{"compound": "tetragonal SrTiO3", "space_group": "I4/mcm", "system": "vacancy of O next to a vacancy of Sr, charge +1, spin 1/2, on the O site with 4 Sr and 2 Ti at a mean 2.49 Å, about C1 symmetry, nucleus: Sr with 12 O at 2.64 to 2.96 Å, 2.94 Å from the atom with the most spin", "method": "HSE06", "remark": "this charge is never the stable one; some of the distortion may be the host's own", "electric quadrupole coupling constant of strontium-87 [MHz]": -19.1, "quadrupole asymmetry parameter": 0.73, "Voronoi spin population of the atom [electrons]": -0.004, "PAW-sphere s spin population of the atom [electrons]": -0.001, "integrated d spin density inside the atomic PAW sphere [electrons]": -0.002}